1. H2O adsorbed on N-terminated ε-TaN(10-11): RPBE//rev-vdW-DF2 (remark: the same calculation in rev-vdW-DF2 missed its lab check) adsorption energy (negative if bound) -0.82 eV
2. chlorine–gallium neutral-atom pair in isolation, lowest-lying state found, measured from the free-atom dissociation limit: scalar-relativistic MP2 (remark: not checked against measurements) interaction energy (0.2 Å apart) 9909.6 eV, interaction energy (0.25 Å apart) 6140.5 eV, interaction energy (0.3 Å apart) 3956.1 eV, interaction energy (0.35 Å apart) 2669.8 eV, interaction energy (0.4 Å apart) 1883.8 eV, interaction energy (0.45 Å apart) 1379.7 eV
3. reaction IrO(cod)* → IrO* + cod* on Ir(211), cod: 1,5-cyclooctadiene: rev-vdW-DF2 (remark: this method missed its lab check) activation barrier from the adsorbed reactant 0.93 eV
4. oxidative addition reaction Mo(CO)5 + HCl → MoHCl(CO)5 in the gas phase: r2SCAN-D4//ωB97X-D3(BJ) (remark: the same calculation in ωB97M-V missed its lab check on transition metals' reaction enthalpies) reaction enthalpy at 298 K -60.6 kJ/mol
5. P21/c ZrO$_{2}$ with 6.25% of the cations replaced by Sc, charge-balanced by O vacancies at 1.56% site concentration, on a (001) polar-phase template at +1% epitaxial strain, in its own energetically favored orientation, one Zr$_{30}$Sc$_{2}$O$_{63}$ quasirandom configuration: DFT-LDA (remark: not checked against measurements) calculated band gap (counting any defect levels) 3.43 eV
6. elementary step CH$_{2}$C(O)CHNCH* + * → CH$_{2}$C(O)CHNC* + H* on Cu(111): harmonic transition-state theory on rev-vdW-DF2 (remark: this method missed its lab check on barriers) log10 of the forward rate constant in s⁻¹ (200 °C) 4.4, log10 of the forward rate constant in s⁻¹ (300 °C) 5.9, log10 of the forward rate constant in s⁻¹ (400 °C) 7.0, log10 of the backward rate constant in s⁻¹ (300 °C, per site at unit coverages) 6.1
7. amorphous TiO$_{2}$ with 4.1 OH/nm², reaction O-[C5H13O2Si]* + Hf(NMe2)4 → O-Hf(NMe2)3* + [C5H13O2Si]NMe2 (Hf(NMe2)4 = tetrakis(dimethylamido)hafnium) at a full inhibitor layer of trimethoxy(propyl)silane (bound by Si(nPr)(OMe)3 + H* → SiC5H13O2* + CH4O; 2.0 per nm²), 1.46 nm² supercell: optB88-vdW//r2SCAN+rVV10 (remark: not checked against measurements; one patch of a glass that a learned potential made) reaction energy (from the separated reactants to the adsorbed products) -1.35 eV
8. HfO2/SiO2 on Si(001), Si dangling bond (backed by two Si and one O) with added CH3 (charge 0; 0.2 Å into the amorphous SiO2 from the Si/SiO2 interface at the channel's upper face; nearest its centre are C at 0.2 Å, H at 1.1 Å and H at 1.2 Å) in a stack: PBEsol on HSE06 geometries (remark: atoms' shifts narrowly missed their lab check; one small model of the interface) initial-state O 1s binding-energy shift caused by the defect (one atom 4.0 Å from the defect's centre) 0.03 eV, initial-state O 1s binding-energy shift caused by the defect (one atom 4.1 Å from the defect's centre) 0.03 eV, initial-state Si 2p binding-energy shift caused by the defect (one atom 4.2 Å from the defect's centre) 0.02 eV, initial-state Si 2p binding-energy shift caused by the defect (one atom 4.6 Å from the defect's centre) 0.05 eV